Within HSE06 at r²SCAN's lattice, a vacancy–fluorine defect pair (V_Si–F_O) in low quartz (O2Si) (charge state -3, C1 symmetry) (remark: further local modes may be missing) is found to have a bond length F-Si (at the defect) of 1.562 Å.
the reaction Ti(CH3)(Cp)* → Ti(Cp)* + CH3* on Si-terminated TiSi(210) (axes b < c < a) was studied in RPBE//rev-vdW-DF2, where its activation barrier from the adsorbed reactant equals 1.07 eV.
Within HSE06 on r²SCAN geometries, an O atom (bonded to 3 In and 1 Zn; 3.67 Å from the defect) at interstitial H (charge +1; as a hydroxyl; nearest metals Zn at 2.4 Å, Ga at 2.5 Å, In at 2.6 Å, In at 2.7 Å and In at 2.7 Å) in amorphous indium gallium zinc oxide with an atomic ratio of In:Ga:Zn = 2:1:1 (remark: such values missed their lab check; a learned potential made the glass) is found to have a quadrupole coupling C_Q of ¹⁷O of 2.46 MHz.
F occupying the oxygen site in a-InGaZnO4 cooled from the melt at 3 K/ps (original O-site coordination: 1 Zn + 3 In at 1.98, 2.15, 2.17 and 2.19 Å, respectively) was studied in HISS (remark: a learned potential made the glass; not checked against measurements; one site in one model), where its reaction energy of filling the O vacancy (negative if favourable) (from ½F2, charge 0 when empty and +1 when filled, Fermi level at the conduction band minimum) equals -5.11 eV and its reaction energy of filling the O vacancy (negative if favourable) (from ½F2, charge +2 when empty and +1 when filled, Fermi level at the conduction band minimum) equals -5.17 eV.
Within rev-vdW-DF2, CH3C(CH3)N(a) → CH3C(CH2)N(a) + H(a) on NiSi(111)-Ni/Si (remark: this method missed its lab check) is found to have an activation barrier from the adsorbed reactant of 0.92 eV.
The reaction O-H* + Mo(NtBu)2(NMe2)2 → O-Mo(NtBu)2(NMe2)* + HNMe2 (Mo(NtBu)2(NMe2)2 = bis(tert-butylimido)bis(dimethylamido)molybdenum) on Cu2O(100) model of the Cu native oxide, with 5.6 bridging OH sites per nm² (A = 1.43 nm² per cell) was studied in r²SCAN+rVV10, where its Bader charge of the reacting O atom at the transition state equals -1.23 e, its Bader charge of the reacting H atom at the transition state equals 0.58 e, its Bader charge of the reacting Mo atom at the transition state equals 2.27 e and its Bader charge of the reacting N atom at the transition state equals -1.18 e.
adsorbed atomic Au on Al/Au-terminated AuAl(10-1) (P21/m phase) (ideally cut from the bulk at the most stable terminating plane, unit-cell β of 92°) was studied in r2SCAN meta-GGA (remark: not checked against measurements; a lower path may exist; may depend on the cell's size; this ideal face wouldn't be stable in equilibrium), where its Vineyard attempt frequency (across [010]) equals 15 THz and its magnitude of the saddle's imaginary frequency (across [010]) equals 0.6 THz.
Within ωB97M-V//ωB97X-D3(BJ), the EI fragmentation Sc(SiH3)3 + e⁻ → [SiH3]⁺ + Sc(SiH3)2 + 2e⁻ (gas phase) (remark: not checked against measurements; unsure, as CCSD(T) disagrees) is found to have a thermochemical threshold energy at 0 K of 10.12 eV.
Mo_3 cluster on the clean W-terminated WC(0001) surface (most stable of the structures adsorbed flat) was studied in r²SCAN+rVV10, where its shortest Mo-Mo distance within the cluster equals 2.40 Å, its shortest distance to a surface W atom equals 2.51 Å, its net Bader charge on the cluster equals -0.23 e, its net Hirshfeld spin moment on the cluster equals 0.6 μB and its adhesion energy against the free cluster frozen in this shape (positive if bound) equals 10.77 eV.
Within a collision-limit estimate on CCSD(T)//PBE0-D3(BJ), the gas-phase reaction VCl3(OEt) → VCl3 + OEt (remark: not checked against measurements; the program warned about an electronic state) is found to have a log10 of an upper bound on the high-pressure rate constant in s⁻¹ (200 °C) of -19.5, a log10 of an upper bound on the high-pressure rate constant in s⁻¹ (300 °C) of -12.7 and a log10 of an upper bound on the high-pressure rate constant in s⁻¹ (400 °C) of -7.9.
Within transition-state theory on rev-vdW-DF2//r²SCAN+rVV10 (no better than guessing on published processes), the initial uptake of WF6 after the inhibitor acetic acid (100 Pa; a layer with a one-molecule gap in each cell wherever it stays) on bare TiN(100) versus amorphous Al2O3 with 7.2 OH per nm² (precursor at 10 Pa) (remark: this method missed its lab check on sticking probabilities; first steps on ideal surfaces, not a film's selectivity; one patch of a glass that a learned potential made; the limits are for a further step that takes 1 s or no time; the slab has a lower form; this approach missed its lab check on selectivity; uptake on TiN(100) is rough) is found to have a lower limit of log10 of the uptake rate on TiN(100) over that on Al2O3 (250 °C) of -4.1 and a upper limit of log10 of the uptake rate on TiN(100) over that on Al2O3 (250 °C) of 18.3.
gaseous Hf(OSiF(OSiH3)2)(CH3O)3 was studied in ωB97X-D3(BJ), where its dipole moment equals 4.32 D.
the elementary step CH3NCN* + * → CH3N* + CN* on Si-terminated CoSi2(111) was studied in harmonic transition-state theory on RPBE//rev-vdW-DF2, where its log10 of the forward rate constant in s⁻¹ (200 °C) equals 1.5, its log10 of the forward rate constant in s⁻¹ (300 °C) equals 3.4, its log10 of the forward rate constant in s⁻¹ (400 °C) equals 4.7 and its log10 of the backward rate constant in s⁻¹ (300 °C, per site at unit coverages) equals 7.1.
*C2H5 → *CH3 + *CH2 on the Si-terminated (111) facet of C54-TiSi2 was studied in optB88-vdW//rev-vdW-DF2 (remark: the same calculation in rev-vdW-DF2 missed its lab check), where its activation barrier from the adsorbed reactant equals 1.92 eV.
Within RPBE//r²SCAN+rVV10, the reaction MoOF4 → MoF4* + O* on clean (111) facet of Pt (A = 1.07 nm² per cell) (remark: r2SCAN+rVV10 missed its lab check on barriers; its electronic state is in doubt) is found to have an activation barrier (from the adsorbed state) of 1.95 eV and a transition-state energy (relative to the separated reactants) of 2.35 eV.
An I atom (bonded to 3 Ru of the surface) of reacted HI (split into I (on Ru) and H (on Ru)) on Ru(0001) with a quarter monolayer of atomic oxygen adsorbed at hcp hollows in a (2×2) arrangement (surface concentration Γ = 0.99 nm⁻²) was studied in RPBE ΔSCF on r²SCAN+rVV10 geometries (remark: its lab check passed, but had no case like this; other products may be lower), where its core-level I 3d5/2 binding energy (from the Fermi level, calibrated to one measured line) equals 619.78 eV.